First-principles data

crystal	space group	system	functional	remark	substitution energy [eV]
ordered Sn0.5Ge2.5C	Cm	B_C defect (next to 4 Ge), 1 out of 8	GGA-PBEsol	doubtful: it relaxed to a cell whose proportions differ from the given one's by over 8%	-1.39
ordered In0.5Ga0.5Sb	Pmn2_1	Hg_In defect (site 2 of 2), 1 out of 8	r2SCAN meta-GGA	doubtful	0.88
Mn3RhN	P-4m2	Al_Rh defect, 1 out of 8	r2SCAN meta-GGA	-	0.60
Au3Ag3Ga	P6_3/m	Ge_Ga defect, 1 out of 4	r2SCAN meta-GGA	doubtful	0.64